* AuZn2 (I4/mmm), +0.75% uniaxial strain along [110]: revPBE density of states within about 0.2 eV of the Fermi level 0.261 states/eV per atom, mean Fermi velocity 12.00 10⁵ m/s
* TiSi (Cmmm): PBE+SOC density of states within about 0.2 eV of the Fermi level 0.543 states/eV per atom
* tetragonal IrO2 (P42/mnm, tetragonal), -1% uniaxial deformation along [001]: WC density of states within about 0.2 eV of the Fermi level 0.479 states/eV per atom
* orthorhombic NiZnSn8 (C222, orthorhombic), +1.5% equibiaxial strain in (100), other strain components zero: DFT (PBE) density of states within about 0.2 eV of the Fermi level 0.508 states/eV per atom, energy relative to the unstrained cell 3.742 meV/atom, mean in-plane stress, positive in tension 1.548 GPa